In experiments on CaWO4 (I41/a), the density is 6.06 g/cm³ (scheelite, 298 K). At the r2SCAN level, CaWO4 in I41/a shows a D_calc of 6.14 g/cc, an energy above the convex hull of competing phases of -130 meV atom⁻¹ and a cohesive energy of the solid of 6.43 eV atom⁻¹.

At the r2SCAN level, a (11-20)-oriented NiV3Zr2 surface in P6_3/mmc, #194 shows an E_surf of 2.09 J m-2.

According to r2SCAN+U+rVV10, CrO5P in P4/n, #85 has a maximum atomic magnetic moment μ_max of 0.83 μB, a saturation magnetisation μ_0M_s of 0.15 T and an energy of the lowest non-ferromagnetic order relative to the ferromagnetic state of 1 meV per magnetic atom.

According to r2SCAN, a (100)-oriented Rh4GdSr surface in F-43m, #216 has a vacuum work function of 3.31 eV.

At the r2SCAN level, a (210)-oriented Ga31HoO48 surface in P1, #1 shows an E_surf of 1.34 J m-2.

At the r2SCAN+D4 level, SbB15Se16 in Cm, #8 (remark: without LO-TO splitting) shows a top zone-centre optical mode of 1025 cm-1.

According to the study of doping limits (r2SCAN+rVV10, against HSE06's band edges), ZnMg2Te3 in Cc, #9 has an n-type doping limit below the conduction band minimum of 0.46 eV, a p-type doping limit above the VBM of 0.06 eV and a larger of the doping-limit offsets E_C − E_lim(n) and E_lim(p) − E_V of 0.46 eV.

At the HSE06+D3 level, MgSn7(SCN)8F8 in Cm shows an E_f of -0.64 eV atom⁻¹.

According to r2SCAN, BeCdS2 in Pna2_1, #33 has a D_calc of 4.03 g/cc, an energy above the convex hull of competing phases of 30 meV atom⁻¹ and a cohesive energy of the solid of 3.67 eV atom⁻¹.

At the r2SCAN level, Zr3HfC2 in P-3m1, #164 shows a C-rich-limit work function ϕ of the energetically favoured termination of the easiest-to-form face of 3.85 eV.

According to r2SCAN, PdSr in Cmcm, #63 has an E_f of -0.61 eV atom⁻¹.

According to r2SCAN+rVV10, Al8Cu4Ba in I4/mmm, #139 has a proportion of the equilibrium crystal habit covered by {001} faces of 0.9 %.